Calculated properties

With HSE06+D3(BJ), we obtain for SnPt4S10 (space group C2/m) a computed widest band gap in the vicinity of the Fermi level of 1.621 eV and a computed energy gap between occupied and unoccupied states of 1.621 eV.
Calculations on the (010) surface of La2NiAgZn (space group P21/m) (4.5 Å film) with PBEsol+DMFT yield a maximum PM-phase persistent d-shell moment of 0.040 μ_B, a largest instantaneous d-electron local moment of 0.996 μ_B and an effective mass enhancement of 1.030.